r2SCAN gives orthorhombic TiHf2O6 (Immm) (remark: doubtful) an electron effective mass of 2.75 m_e.
r2SCAN predicts that orthorhombic HfZrPb2O6 (Pmm2) ((001)-plane biaxial strain: +1%) has an electron effective mass of 0.33 m_e.
PBEsol predicts that orthorhombic TaSc3O7 (Cmmm) has an electron effective mass of 0.82 m_e.
PBE gives Ga2AlPAs2 (Pm) (-1% biaxial strain in the (001) plane) an electron effective mass of 0.17 m_e.